4H-SiC [P63mc], Cl on C's site next to vanadium (V, which isn't a vacancy) on Si's site, 4H polytype, charge +2, spin 1, on the quasi-cubic site of C and the quasi-cubic site of Si, about C3v symmetry, nucleus: C with 4 Si at 1.87 to 1.89 Å, 4.02 Å from the atom with the most spin, mean of 6 alike
functional: HSE06
¹³C hyperfine A-tensor eigenvalue closest to zero: 2.51 MHz
intermediate-magnitude principal value of the ¹³C hyperfine tensor: 2.65 MHz
principal ¹³C hyperfine coupling constant of largest magnitude: 4.14 MHz
core-polarization contribution to the ¹³C isotropic hyperfine coupling constant: -0.26 MHz

C [Fd-3m], Al–B complex (Al(C)–B(C)), charge -1, spin 1/2, about C3v symmetry, nucleus: C with 4 C at 1.51 to 1.56 Å, 4.23 Å from the atom with the most spin, mean of 3 alike
functional: HSE06
¹³C hyperfine A-tensor eigenvalue closest to zero: 2.09 MHz
intermediate-magnitude principal value of the ¹³C hyperfine tensor: 2.20 MHz
principal ¹³C hyperfine coupling constant of largest magnitude: 5.59 MHz
core-polarization contribution to the ¹³C isotropic hyperfine coupling constant: -0.92 MHz